First-principles data

GaMe3 adsorbed on chlorinated α-Al2O3(0001), with 5.1 terminal Cl and 5.1 bridging OH per nm², coverage 0.73 per nm², intact / rev-vdW-DF2//r2SCAN+rVV10 (remark: not checked against measurements) / adsorption energy, negative when adsorption is favourable -0.35 eV
Al(EtCp)Cl2 adsorbed on Al-terminated Ni2Al3(10-11) / optB88-vdW//rev-vdW-DF2 (remark: the same calculation in rev-vdW-DF2 missed its lab check) / surface binding energy of the adsorbate, Eb (negative if bound) -2.68 eV / ΔE_form (ref. Al(s), CH4(g), HCl(g), H2(g)) 1.80 eV
NO adsorption on fluorinated rutile-phase SnO2(110) (4.7 F_t and 4.7 F_br per nm²), not dissociated, surface concentration 0.78E14 cm-2 / rev-vdW-DF2//r2SCAN+rVV10 (remark: not checked against measurements; the gap nearly closes, so it's sensitive to the cell and method; depends on the slab's thickness) / adsorption energy, negative when adsorption is favourable -0.94 eV
pyridine adsorbed on bare Si(111), with adatoms and rest atoms (2×2), coverage 0.65 per nm², intact / RPBE-D3//r2SCAN+rVV10 (remark: the same calculation in r2SCAN+rVV10 missed its lab check) / adsorption energy, negative when adsorption is favourable -1.00 eV
O2 on Rh(100) / RPBE//rev-vdW-DF2 (remark: the same calculation in rev-vdW-DF2 missed its lab check) / surface binding energy of the adsorbate, Eb (negative if bound) -1.27 eV / E_f (vs. H2O(g), H2(g)) 3.45 eV
aniline adsorbed on bare diamond(100), with symmetric dimers (2×1), not dissociated, surface concentration 0.99E14 cm-2 / r2SCAN+rVV10 (remark: this method missed its lab check) / adsorption energy, negative when adsorption is favourable -5.86 eV
WOCl3 adsorbed on Si-terminated tetragonal WSi2(112) precovered with 14.5 Si per nm², 1.24 nm² cell / RPBE//rev-vdW-DF2 (remark: the same calculation in rev-vdW-DF2 missed its lab check on clean surfaces; the surface itself rearranges; the layer rearranges into a lower form than its reference; the search may have missed a lower arrangement of the layer) / surface binding energy of the adsorbate, Eb (negative if bound) -1.18 eV
CH4 on Si-precovered (15.6 nm⁻²), Si-terminated NbSi2(10-12), surface cell area 1.53 nm² / rev-vdW-DF2 (remark: this method missed its lab check on clean surfaces; an adsorbed state may be short-lived; the layer has a lower arrangement that the search missed; the layer is metastable) / surface binding energy of the adsorbate, Eb (negative if bound) -0.22 eV / ΔE_ads relative to the clean surface (positive = weaker adsorption) -0.08 eV